r²SCAN run on NiAs-type SnAu, ε_biax = +2.4% in the (0001) plane, all other strains zero finished: density of states within about 0.2 eV of the Fermi level = 0.329 states/eV per atom, mean Fermi velocity = 11.84 10⁵ m/s, mean in-plane stress, positive in tension = 3.987 GPa
HSE06 run on Zn₂Ag₄ScYSr₂ (C222) finished: density of states within about 0.2 eV of the Fermi level = 0.691 states/eV per atom
HISS+SOC run on Ga₅PtSc₃ (P6̄2m) finished: density of states within about 0.2 eV of the Fermi level = 0.165 states/eV per atom
r2SCAN+SOC run on V2CGa (R-3m) finished: density of states within about 0.2 eV of the Fermi level = 0.605 states/eV per atom, mean Fermi velocity = 3.263 10⁵ m/s